DFT results

Within r2SCAN+rVV10, C1 Ge1 Si1 (space group Imm2, #44) (-1.5% uniaxial strain along [100]) is found to have a mean atomic volume of 14.0 Å³ per atom.
Ag1 F8 Y2 (space group C2/m, #12) was studied in optB88-vdW, where its DOS near EF (about ±0.4 eV) equals 0.233 states/eV per atom.
Within DFT (r2SCAN), Mg2HgO3 (space group P4/nmm) is found to have a DOS near EF (about ±0.4 eV) of 0.066 states/eV per atom.
Within HSEsol, Ga1 Li1 Ti1 Zn1 (space group Pmmm, #47) is found to have a frequency of the lowest Γ-point optical mode (negative values denote imaginary frequencies) of 79.31 cm^-1.
Nb2 Zn1 (space group I4/mcm, #140) was studied in DFT (PBEsol), where its compression modulus equals 176 GPa.
Within optB88-vdW, In1 Pd2 Ti1 (space group Fm-3m, #225) is found to have an enthalpy of formation of -0.57 eV/atom.
Within HISS, InAlP2 (space group C2/m) is found to have a mean atomic volume of 17.9 Å³ per atom.
Within DFT (PBEsol), Mn2 Pt3 (space group I4/mmm, #139) (remark: not the ground state) is found to have a calculated band gap of 0.00 eV.